Relaxed structures from a DFT study of the aqueous oxidation of the Si-Si bond of SiH2(SiH3)-SiH3 (a cluster model of silicon) by H2O2; no further explicit waters, one-step oxidation

They can include metastable forms and fragments. Learned potentials proposed many of the starting structures.

The reactants' complex (10 H, 2 O and 3 Si atoms, singlet), relaxed in B3LYP-D4 in a continuum of water:
15
pbc="F F F"
Si 0.677 -1.113 1.649
Si -1.011 0.433 1.122
Si -1.849 0.048 -1.036
O 2.001 1.49 -1.197
O 2.18 0.364 -2.071
H 0.204 -2.5 1.401
H 1.871 -0.862 0.799
H 1.083 -0.998 3.075
H -0.467 1.815 1.216
H -2.124 0.307 2.103
H -2.837 1.085 -1.431
H -2.506 -1.284 -1.096
H -0.742 0.059 -2.031
H 2.249 1.125 -0.327
H 1.269 0.03 -2.177

The products' complex (10 H, 2 O and 3 Si atoms, singlet), relaxed in B3LYP-D4 in a continuum of water:
15
pbc="F F F"
Si 1.542 2.07 -0.246
Si 1.244 -0.26 -0.185
Si -1.701 -0.669 -1.12
O -1.132 -1.219 2.61
O -0.383 -0.623 -0.113
H 2.993 2.39 -0.302
H 0.955 2.697 0.967
H 0.877 2.64 -1.447
H 1.866 -0.854 1.022
H 1.823 -0.902 -1.395
H -2.809 -1.29 -0.364
H -2.065 0.71 -1.526
H -1.375 -1.472 -2.323
H -0.876 -1.052 1.683
H -0.96 -2.164 2.74
